First-principles data

At the TASK level, a Si dangling bond back-bonded to three O atoms near the interface of SiO2 on Si0.5Ge0.5(001) strained to Si (3.2 Å into the a-SiO2 from interface 2) (remark: one site in one model; shallow levels aren't counted) shows a stable charge from the valence band maximum to the conduction band minimum of Si0.5Ge0.5 of 0.00 e.

At the HSE06 level, a near-interface Si dangling bond (Ge, O and Si back bonds) with extra H in HfO2/SiO2/Si0.5Ge0.5(001) (Si0.5Ge0.5 strained to Si) (0.4 Å deep in Si0.5Ge0.5 from interface 4, the bottom (001) face of Si0.5Ge0.5 in contact with SiO2) (remark: one site in one model; shallow levels aren't counted; a lower structure may be missing) shows a stable charge from the valence band maximum to the conduction band minimum of Si0.5Ge0.5 of 0.00 e.